Simulation summary

SrCaMg2Ag4 in Pmm2, no. 25 / GGA-PBEsol (remark: doubtful: the cell and its end members may not have kept one structure) / enthalpy of mixing ΔH_mix from the Pmm2 end members SrCaAg6 and SrCaMg6 -102.7 meV/atom
La2CuGa4Al3 in P-4m2, neutral Al vacancy (5-fold site), 30-atom cell / LDA (remark: doubtful: the average over energy may be far from the value at the Fermi level itself, and can even change the other way) / density of states within about 0.4 eV of the Fermi energy 0.293 states/eV per atom
AgAl5 in P3m1, no. 156, copper replacing silver (site 2 of 2), 1 out of 8 / MACE-MPA-0 (machine-learned potential) / substitution energy -0.07 eV
cadmium selenide(100) surface in Pmmn, no. 59, thickness t = 4.3 Å / r²SCAN / ionization potential 6.17 eV [experiment: CdSe (P63mc): ionisation energy 6.65 eV]